Simulation summary

compound  symmetry  method  remark  formation energy per atom [eV per atom]
K2TlPO4  Imm2, no. 44  MACE-MPA-0 (machine-learned potential)  -  -2.09
NbMo3N4  P3m1, no. 156  PET-MAD-S 1.6 (machine-learned potential)  -  -0.69
Bi2Si2O7  C2/m, no. 12  hybrid DFT (HSE06)  -  -2.10
GdTe2  P4/nmm  hybrid DFT (HSE06)  doubtful: it includes the strain energy of another functional's geometry  -1.35